First-principles data

monoclinic HfO2 (space group #14), defect pair of a niobium substitutional on hafnium and a fluorine interstitial defect, charge +1, spin 1/2, about C1 symmetry, nucleus: Nb with 7 O at 1.90 to 2.28 Å, part of the defect, 3.88 Å from the atom with the most spin; DFT-HSE06 (remark: not checked against measurements); ⁹³Nb quadrupolar coupling constant (CQ) -74.9 MHz; η 0.42